{"compound": "WZrS2Se2", "space_group": "P3m1", "system": "+1.6% biaxial strain in the (0001) plane", "method": "optB88-vdW", "remark": "without LO-TO splitting", "ω_max(Γ) [cm⁻¹]": 366}
{"compound": "ZnZr2ScN", "space_group": "P4/mmm", "method": "DFT (r2SCAN)", "remark": "without LO-TO splitting", "ω_max(Γ) [cm⁻¹]": 588}
{"compound": "Ca6ZrSe8", "space_group": "Fm-3m", "method": "PET-MAD-S 1.6 (machine-learned potential)", "remark": "without LO-TO splitting", "ω_max(Γ) [cm⁻¹]": 271}
{"compound": "ScZnAgSe3", "space_group": "Cm", "method": "DFT (PBEsol)", "remark": "without LO-TO splitting", "ω_max(Γ) [cm⁻¹]": 293}
{"compound": "SnGe3S2Se2", "space_group": "R3m", "system": "-1.5% biaxial strain parallel to (0001), zero out-of-plane strain", "method": "PET-OMat-S (machine-learned potential)", "remark": "without LO-TO splitting", "ω_max(Γ) [cm⁻¹]": 269}
{"compound": "Ag3Co2", "space_group": "R-3m", "method": "PET-OMat-S (machine-learned potential)", "remark": "without LO-TO splitting", "ω_max(Γ) [cm⁻¹]": 210}
{"compound": "Ga2In3P4As", "space_group": "Imm2", "method": "SevenNet-0 (machine-learned potential)", "remark": "without LO-TO splitting", "ω_max(Γ) [cm⁻¹]": 322}
{"compound": "Sn2BiSbS5", "space_group": "R3m", "method": "r2SCAN+rVV10", "remark": "without LO-TO splitting", "ω_max(Γ) [cm⁻¹]": 285}
{"compound": "LiRh2Zr", "space_group": "P4/mmm", "method": "DFT (PBEsol)", "remark": "without LO-TO splitting", "ω_max(Γ) [cm⁻¹]": 456}
{"compound": "CaClI", "space_group": "C2/m", "system": "P = 1 GPa", "method": "HSE06+D3", "remark": "without LO-TO splitting", "ω_max(Γ) [cm⁻¹]": 247}
{"compound": "CoBiS", "space_group": "Pmn21", "method": "PET-OMat-S (machine-learned potential)", "remark": "without LO-TO splitting", "ω_max(Γ) [cm⁻¹]": 317}
{"compound": "NbVC2", "space_group": "P-6m2", "method": "DFT (r2SCAN)", "remark": "without LO-TO splitting", "ω_max(Γ) [cm⁻¹]": 755}
{"compound": "SnSe2", "space_group": "R-3m", "system": "P = 6 GPa", "method": "vdW-DF-cx", "remark": "without LO-TO splitting", "ω_max(Γ) [cm⁻¹]": 255}
{"compound": "InAg4Y3O8", "space_group": "R-3m", "method": "MACE-MPA-0 (machine-learned potential)", "remark": "without LO-TO splitting", "ω_max(Γ) [cm⁻¹]": 548}
{"compound": "AuAg2", "space_group": "I4/mmm", "system": "+1% biaxial strain parallel to (001)", "method": "hybrid DFT (HSE06)", "remark": "without LO-TO splitting", "ω_max(Γ) [cm⁻¹]": 142}
{"compound": "AgNi2AlO4", "space_group": "I-42m", "system": "-1.2% biaxial strain in the (110) plane", "method": "SevenNet-l3i5 (machine-learned potential)", "remark": "doubtful: the cells may differ in a second way, such as a distortion that only some of them made, so their differences needn't come from the stated change; without LO-TO splitting", "ω_max(Γ) [cm⁻¹]": 668}